DFT results

Formula; Space group; System; Method; Remark; Result
OH-covered bixbyite In₂O₃(111), bridging OH site density 3.4 per nm²; -; "reaction O-H* + O-InMe(dmp)* → (O)2In(dmp)* + CH4 (later ligand exchange; following O-H* + InMe2(dmp) → O-InMe(dmp)* + CH4; the grafted In is bonded to one O and one OH of the surface; dmp = 3-dimethylaminopropyl), 1.78 nm² supercell"; HSE06-D3(BJ)//r2SCAN+rVV10; "r2SCAN+rVV10 missed its lab check on barriers; a lower path may exist; may be largely strain"; "activation barrier 1.95 eV; backward barrier from an intermediate 0.73 eV"
surface reaction in which adsorbed Ir(hfac) on Ir(100) yields Ir(CF₃C(O)CC(CF₃)O)* and H*; -; hfac: hexafluoroacetylacetonate; rev-vdW-DF2; this method puts whole depositions too far uphill; reaction energy relative to isolated adsorbed species, without coadsorbate interactions -0.32 eV
P at the coincidence interface between Mo(110) and bilayer graphene; -; one solute atom in 1.12 nm², cells matched 16:22 at the surfaces, in-plane twist 6.2°, graphene strains -0.1% and -2.6%; RPBE+D4; "the same calculation in r2SCAN missed its lab check; an idealized interface, with no sites tried inside the graphene; its dispersion energy is unsure; its electronic state is unsure"; W_sep(with solute) − W_sep(clean) per solute atom (Rice-Wang, solute on the graphene fracture surface) 5.90 eV
BN; F-43m; Ca on B's site next to a vacancy of B, in the lowest form on its migration path; r2SCAN; not checked against measurements; "lowest principal elastic dipole moment at charge -4 and EF = Ev (positive sign: defect expands the lattice) 27.5 eV; intermediate principal double-force moment of the defect (elastic dipole, positive = expansive), charge -4, Fermi level at the top of the valence band 57.3 eV; largest elastic dipole eigenvalue at charge -4, Fermi energy at the valence-band maximum (positive if the lattice expands) 64.8 eV"
tetragonal P4mm KNbO₃(001) slab between two TiN(001) contacts held at the same potential; -; 16 cation planes thick, ending in NbO2 below and KO above, rock-salt TiN strained to fit the film, started as one domain, polarized away from the top interface; r2SCAN+rVV10; "not checked against measurements; the electrode is strained by up to 6.0%; sensitive to the k-mesh; carriers spilled into the film in r2SCAN+rVV10, so barriers and fields reflect a pinned band edge, not the interface"; electric field across the film thickness (negative when opposing the polarisation) 0.3 MV/cm
a-InGaO (In:Ga = 3:1); -; "O atom (bonded to 2 In and 1 Ga; 2.80 Å from the defect) at an O vacancy holding one H (charge -1; as H on metal; the missing O was bonded to 2 In and 2 Ga; nearest metals Ga at 1.8 Å, In at 2.3 Å, In at 2.6 Å, Ga at 3.4 Å and Ga at 3.5 Å)"; LAK on r2SCAN geometries; "such values missed their lab check; a learned potential made the glass; the structure isn't a minimum in HSE06; it may ionize in a larger cell; metals trap two of the electrons, and in HSE06 such forms are almost never as stable as charge +1; includes a lasting rearrangement of the glass"; C_Q (e²qQ/h) of ¹⁷O 4.70 MHz
one sulfur atom introduced into the amorphous Ta₂N structure; -; single-cell result, most stable binding site, local environment Ta 2.51, 2.52, 2.52, 2.56, 2.61 Å; r2SCAN; "a most stable site has a host atom moved to another place, and a lower one may have been missed; a learned potential made the glass"; "lowest of the three normal-mode frequencies of sulfur in a rigid host 264 cm⁻¹; second-highest of the three vibrational frequencies of S in the frozen host 323 cm⁻¹; ν_max of the three S modes (host fixed) 332 cm⁻¹"
Al3Sc; Pm-3m; L12 structure, in compression along [111], other stresses relaxed; r2SCAN; past the first instability in r2SCAN; "Al–Al bond length (most elongated bond, 14% compressive strain) 3.009 Å; Al–Al bond length (most elongated bond, 16% compressive strain) 3.050 Å; Al–Al bond length (most elongated bond, 18% compressive strain) 3.100 Å; Al–Al bond length (most elongated bond, 19% compressive strain) 3.124 Å; Al–Al bond length (most elongated bond, 20% compressive strain) 3.157 Å; Al–Al bond length (most elongated bond, 22% compressive strain) 3.264 Å"